Calculated properties

InN, (110) film, about 11 Å thick, with Ga for the outermost In by HSE06@PBE → valence band maximum below the vacuum level 6.28 eV
InSb2S4Cl [C2/m, No. 12], two-dimensional structure, thickness of 2 layers by PBE+D3(BJ) → valence band maximum below the vacuum level 5.87 eV
PbSnSeTe(11-20) surface [R3m, No. 160], slab thickness = 8.7 Å by revPBE → valence band maximum below the vacuum level 4.44 eV
SnO [Pmn2_1, No. 31], two-dimensional structure, thickness of 3 layers by LDA → valence band maximum below the vacuum level 5.27 eV [observed: SnO (P4/nmm): ionisation energy 4.65 eV (film, p-type, measured in air, photoelectron spectroscopy in air)]
4H-SnSe2, two-dimensional structure, thickness of 5 layers by r2SCAN+D3(BJ) (remark: doubtful) → valence band maximum below the vacuum level 6.08 eV
CdSb-type ZnAs(001) surface, slab thickness = 7.6 Å by r²SCAN → valence band maximum below the vacuum level 4.97 eV
SnGeO4 [Cmmm], (010) surface, 13.3 Å film by PBE+D3 → valence band maximum below the vacuum level 7.43 eV
zinc-blende BP [F-43m], (110) surface, 14.4 Å film by r²SCAN → valence band maximum below the vacuum level 5.69 eV
BeZnO2 [I-42d], (110) surface, 9.1 Å film by LDA → valence band maximum below the vacuum level 6.76 eV
diamond cubic Si [Fd-3m], (111) surface, 12.6 Å film, hydrogen-capped by r²SCAN → valence band maximum below the vacuum level 4.93 eV
SnSb2S2Te2(10-11) surface [R-3m, No. 166], slab thickness = 3.5 Å by r²SCAN → valence band maximum below the vacuum level 4.60 eV
ordered Sc0.5In0.5N(11-20) surface [P3m1, No. 156], slab thickness = 5.3 Å by r²SCAN → valence band maximum below the vacuum level 4.53 eV
InGa5Te6 [Cm, No. 8], two-dimensional structure, thickness of 2 layers by PBE0@PBE → valence band maximum below the vacuum level 5.58 eV
PbSnSTe(100) surface [Pmmn, No. 59], slab thickness = 8.7 Å by HSE06 → valence band maximum below the vacuum level 4.48 eV
B3 AlAs(110) surface, slab thickness = 4.1 Å by r²SCAN → valence band maximum below the vacuum level 5.91 eV [observed: AlAs (F-43m): ionisation energy 6 eV]
Ge3SSeTe(010) surface [Cm, No. 8], slab thickness = 6.0 Å by LAK → valence band maximum below the vacuum level 5.13 eV